Computed values

According to ωB97X-D3(BJ), gaseous Zn(CF3)2⁺ (doublet, cation of: bis(trifluoromethyl)zinc) has a minimum Zn–C distance between central atom and ligand of 2.171 Å, a longest Zn–C distance from the central atom to a ligand of 2.181 Å and a θ_C-Zn-C of 179 °.
At the ωB97X-D3(BJ) level, gaseous Zn(EtCp)2⁻ (doublet, rearranged, anion of: bis(ethylcyclopentadienyl)zinc) shows a shortest zinc–carbon distance of 2.166 Å.
According to ωB97X-D3(BJ), gaseous ZnEt2(PMe3)⁻ (doublet, in loosely held pieces, anion of: diethyl(trimethylphosphine)zinc) (remark: the ion is at best metastable) has a shortest zinc–carbon distance of 2.038 Å and a R_Zn–P of 4.613 Å.
According to PBE0-D3(BJ), gaseous ZnCp2 has a shortest Zn-C bond in the coordination sphere of the central atom of 1.977 Å, a max. Zn-C bond length (central atom to ligand) of 3.293 Å, a q(Zn) of the central atom, IAO of 1.47 e and a Q_Bader of the central Zn of 0.96 e.
At the ωB97X-D3(BJ) level, gaseous ZnMe(iPr)⁺ (doublet, cation of: isopropyl(methyl)zinc) shows a minimum Zn–C distance between central atom and ligand of 1.942 Å, a longest Zn–C distance from the central atom to a ligand of 2.160 Å and a θ_C-Zn-C of 179 °.
According to ωB97X-D3(BJ), gaseous ZnMe(nBu)⁺ (doublet, cation of: butyl(methyl)zinc) has a minimum Zn–C distance between central atom and ligand of 1.949 Å, a longest Zn–C distance from the central atom to a ligand of 2.190 Å and a θ_C-Zn-C of 151 °.
According to ωB97X-D3(BJ), gaseous ZnEt2(NH3)⁻ (doublet, in loosely held pieces, anion of: amminediethylzinc) (remark: more diffuse functions might bind the anion more; the ion is at best metastable) has a shortest zinc–carbon distance of 2.029 Å and a R_Zn–N of 3.188 Å.
At the ωB97X-D3(BJ) level, gaseous ZnMeEt (name: ethyl(methyl)zinc) shows a minimum Zn–C distance between central atom and ligand of 1.945 Å, a longest Zn–C distance from the central atom to a ligand of 1.953 Å and a θ_C-Zn-C of 180 °.
At the PBE0-D3(BJ) level, gaseous ZnMe(iPr) shows a shortest Zn-C bond in the coordination sphere of the central atom of 1.930 Å, a max. Zn-C bond length (central atom to ligand) of 1.952 Å, a q(Zn) of the central atom, IAO of 1.15 e and a Q_Bader of the central Zn of 0.80 e.
According to ωB97X-D3(BJ), gaseous ZnEt2(OH2)⁻ (doublet, in loosely held pieces, anion of: aquadiethylzinc) (remark: the ion is at best metastable) has a shortest zinc–carbon distance of 2.038 Å and a R_Zn–O of 3.622 Å.
According to ωB97X-D3(BJ), gaseous ZnMe(CF3)⁻ (doublet, anion of: methyl(trifluoromethyl)zinc) has a minimum Zn–C distance between central atom and ligand of 2.032 Å, a longest Zn–C distance from the central atom to a ligand of 2.116 Å and a θ_C-Zn-C of 119 °.
At the ωB97X-D3(BJ) level, gaseous Zn(MeCp)⁺ (singlet, cation of: (methylcyclopentadienyl)zinc) shows a minimum Zn–C distance between central atom and ligand of 2.134 Å and a longest Zn–C distance from the central atom to a ligand of 2.155 Å.
According to ωB97X-D3(BJ), gaseous ZnCp2⁺ (doublet, cation of: bis(cyclopentadienyl)zinc) has a minimum Zn–C distance between central atom and ligand of 2.055 Å, a longest Zn–C distance from the central atom to a ligand of 3.397 Å and a Cp–Zn–Cp bond angle of 149 °.
At the ωB97X-D3(BJ) level, gaseous ZnEt2(SMe2)⁻ (doublet, in loosely held pieces, anion of: (dimethyl sulfide)diethylzinc) (remark: more diffuse functions might bind the anion more; the ion is at best metastable) shows a shortest zinc–carbon distance of 2.024 Å and a R_Zn–S of 4.682 Å.
According to ωB97X-D3(BJ), gaseous ZnEt(CF3) (name: ethyl(trifluoromethyl)zinc) has a minimum Zn–C distance between central atom and ligand of 1.940 Å, a longest Zn–C distance from the central atom to a ligand of 1.998 Å and a θ_C-Zn-C of 179 °.
According to ωB97X-D3(BJ), gaseous ZnEt(CF3)⁻ (doublet, anion of: ethyl(trifluoromethyl)zinc) has a minimum Zn–C distance between central atom and ligand of 2.040 Å, a longest Zn–C distance from the central atom to a ligand of 2.119 Å and a θ_C-Zn-C of 118 °.